Computed values

## monolayer TaOBrI of NbOI2 type, Br-top and I-bottom, undisplaced configuration, lattice relaxed independently
r2SCAN+rVV10 results
remark: not checked against measurements; it has no polar well
energy referenced to the polar configuration: 0.0 meV per 8-atom cell